Within r2SCAN, L12 TiAl3 is found to have a mean atomic volume of 15.5 Å³ per atom.